| crystal | symmetry | case | method | remark | result |
|---|---|---|---|---|---|
| trigonal Al₃PAs₂ | P3m1 | - | GGA-PBEsol | - | average electron effective mass 0.32 m0 |
| monoclinic tin(IV) chloride | P2/c | - | PBE+D3(BJ) | doubtful | harmonic mean of the directional hole effective masses 2.006 m0 |
| orthorhombic MnMgSSe | Pmm2 | - | PW91+U | not the ground state | lowest zone-center optical phonon frequency (negative if imaginary) 82.67 cm-1 |
| trigonal ZrPCl | P3m1 | -0.8% biaxial strain parallel to (0001) | PBE+D3(BJ) | - | energy difference ΔE with respect to the unstrained lattice 1.262 meV per atom; average of the two in-plane principal stresses (tension taken as positive) -1.022 GPa |